{"compound": "UCo6Ge6", "space_group": "P6/mmm", "method": "HSE12", "computed bandgap [eV]": 0.0}
{"compound": "C3 Si2 Sn7", "space_group": "P3m1, trigonal", "system": "under 6 GPa pressure", "method": "OFR2", "computed bandgap [eV]": 0.0}
{"compound": "C2 Nb1 Ta1", "space_group": "P-6m2, hexagonal", "system": "under 10 GPa pressure", "method": "HSE06", "computed bandgap [eV]": 0.0}
{"compound": "As1 Ga6 N2 P3", "space_group": "P3m1, trigonal", "system": "+3% [1-100]/[0001] shear strain", "method": "HSE06", "computed bandgap [eV]": 0.0}
{"compound": "Cd3 Se1 Sn1 Te3", "space_group": "R3m, rhombohedral", "method": "r²SCAN-L", "computed bandgap [eV]": 0.0}
{"compound": "NbCo3NiAg", "space_group": "R3m", "system": "at 2 GPa", "method": "HSE06", "computed bandgap [eV]": 0.0}
{"compound": "Y2MnNi4Sb3", "space_group": "P-4m2", "method": "r2SCAN", "computed bandgap [eV]": 0.0}
{"compound": "C20H16", "space_group": "P-1", "system": "at 3 GPa", "method": "HSE06+D3", "computed bandgap [eV]": 3.6}
{"compound": "Ge3 Ni2 Pt1 Si3", "space_group": "Amm2, orthorhombic", "system": "under 12 GPa pressure", "method": "PBEsol", "computed bandgap [eV]": 0.0}
{"compound": "Ti2TaMn3", "space_group": "P4/mmm", "method": "MN12-L", "computed bandgap [eV]": 0.0}
{"compound": "Hf2VC2N", "space_group": "Imm2", "method": "PBEsol+DMFT", "computed bandgap [eV]": 0.0}
{"compound": "Co1 Ge1 Pt1 Si1", "space_group": "P4mm, tetragonal", "system": "in the PtTiGeSi lattice", "method": "HSE06", "computed bandgap [eV]": 0.0}